First-principles data

Calculations on SrBr$_{2}$ (Pbca, No. 61) with r2SCAN+rVV10 yield a formation energy of -2.42 eV/atom. As measured, SrBr2 (P4/n) has a formation enthalpy of -717.6 kJ/mol, or -2.479 eV/atom (298 K).
Calculations on SrYPd$_{6}$ (P4/mmm, No. 123) with r²SCAN yield a formation energy of -0.63 eV/atom.
Calculations on delafossite CuAlO2 (R-3m) with r²SCAN yield a formation energy of -2.29 eV/atom.
Calculations on YBi$_{2}$O$_{4}$Br (P4/mmm, No. 123) with r2SCAN+rVV10 yield a formation energy of -2.23 eV/atom.